Formula & Space group & Method & Shear modulus [GPa] & Young's modulus [GPa] \\
\hline
Heusler Ni2ZrSn & - & DFT (r2SCAN) & 54 & 147 \\
Ba4Ta6O13 & I4/mmm, no. 139 & DFT (r2SCAN) & 88 & 224 \\
Ba3SiO4(O2) & C2/c, no. 15 & DFT (r2SCAN) & 24 & 64 \\
LiIn14RuO24 & P-1, no. 2 & DFT (r2SCAN) & 59 & 156 \\
W4Ni5Pt3 & P2, no. 3 & DFT (r2SCAN) & 117 & 309 \\
B2 PdCu & - & DFT (r2SCAN) & 50 & 137 \\
Mg3ScN3 & P6_3/mmc, no. 194 & DFT (r2SCAN) & 94 & 231 \\
ThZrBi & I4/mmm & r²SCAN+rVV10 & 35 & 94 \\
La3RuIr2In3 & P-62m, no. 189 & DFT (r2SCAN) & 25 & 70 \\
CdZn3O4 & Pmn2_1, no. 31 & r²SCAN+rVV10 & 31 & 87 \\
PdHf7O16 & Cc, no. 9 & DFT (r2SCAN) & 96 & 239 \\
La3Ni3Sb4 & I-43d & DFT (r2SCAN) & 31 & 81 \\
BeB12H12 & R-3, no. 148 & DFT (r2SCAN) & 9 & 22 \\
Sc3Hf3Ru8Bi2 & Pm-3m & DFT (PBEsol) & 92 & 238 \\
ScTi3C3N & P4/nmm, no. 129 & DFT (r2SCAN) & 187 & 448 \\
Hg3W8Se16 & P-3m1, no. 164 & r²SCAN+rVV10 & 25 & 63 \\